Calculated properties

* hydrogen interstitial (H_i) in the vicinity of the monolayer WSe<sub>2</sub>/a-Al<sub>2</sub>O<sub>3</sub> interface, ML WSe<sub>2</sub>, d = 0.4 Å from interface 2, coordinated by 1 O for q = +1 and by 1 Al for q = -1: HSE06+D3(BJ) (remark: one site in one model; a metastable level; includes a wider rearrangement of the stack; not converged with the cell's size; a charge may be bound only by the small cell; this method missed its lab check; includes rebonding) vertical level above valence band of monolayer WSe2 (charge 0 to -1) 1.42 eV, relaxation energy after the vertical transition (charge 0 to -1) 1.36 eV, mass-weighted displacement ΔQ between the charge states (0/-1) 8.4 amu^½ Å